Computed values

| compound | space group | case | theory | result |
|---|---|---|---|---|
| NiAs-type IrSn | - | Ca-for-Sn substitution, 6.25% Ca | r²SCAN | unit-cell edge length a 3.996 Å; c 5.667 Å; average of the 6 shortest interatomic distances from the doping site 2.893 Å; relative change in volume per atom 0.918 % |
| Pb3Se4Sn | C2/m, #12 | - | rVV10 | arithmetic mean of the Voigt and Reuss shear moduli 13.67 GPa; E_VRH 35.03 GPa; Poisson's ratio (Voigt–Reuss–Hill average) 0.281 |
| AlLa2Rh3 | R-3m, #166 | neutral La-on-Al antisite, 24-atom cell, from the pure elements | PET-OMAD-S (machine-learned potential) | ΔE_f 1.75 eV |
| Nb3Te4 | P6_3/m, #176 | Mo-for-Nb substitution, 1 in 12 | r²SCAN | substitution energy E_sub 0.85 eV |